First-principles data

| Compound | Symmetry | System | Functional | Remark | Result |
|---|---|---|---|---|---|
| PdO2F | No. 20 | - | PBEsol | - | density of states N(E) averaged over approximately EF ± 0.2 eV 0.482 states/eV per atom; G_VRH 28.45 GPa; Young's modulus (Voigt–Reuss–Hill average) 75.92 GPa; νH 0.334; longitudinal wave velocity of the polycrystalline aggregate 4.471 km s⁻¹; isotropic aggregate VS 2.231 km s⁻¹ |
| Zr2AgNi3In2 | No. 115 | -3% uniaxial strain along [001] | r2SCAN+SOC | - | density of states N(E) averaged over approximately EF ± 0.2 eV 0.637 states/eV per atom |
| NbCoCu4 | F-43m | on the lattice of NbIrCu4 | BLYP | - | density of states N(E) averaged over approximately EF ± 0.2 eV 0.480 states/eV per atom; spin polarization near the Fermi level 4.23 %; largest local magnetic moment (spin contribution) 0.933 μ_B |
| Hf2Nb2C3 | No. 12 | - | PBEsol | - | density of states N(E) averaged over approximately EF ± 0.2 eV 0.302 states/eV per atom |
| MoPtGa | Cmmm | +2% uniaxial strain along [100] | HSE06 | doubtful: it relaxed to a cell whose proportions differ from the given one's by over 8% | density of states N(E) averaged over approximately EF ± 0.2 eV 0.291 states/eV per atom; strain energy Es 0.661 meV atom⁻¹; σ (uniaxial, tension positive) 0.607 GPa |
| TmIn3 | No. 221 | - | PBEsol+U | - | density of states N(E) averaged over approximately EF ± 0.2 eV 2.228 states/eV per atom; average Fermi velocity 1.928 10⁵ m/s; spin polarization near the Fermi level -81.52 %; largest local magnetic moment (spin contribution) 1.254 μ_B |
| rutile CrO2 | P42/mnm | - | PBEsol | not the ground state | density of states N(E) averaged over approximately EF ± 0.2 eV 0.719 states/eV per atom; largest local magnetic moment (spin contribution) 1.452 μ_B |
| PdNiSi2 | P21/m | at 6 GPa | PBEsol | - | density of states N(E) averaged over approximately EF ± 0.2 eV 0.298 states/eV per atom |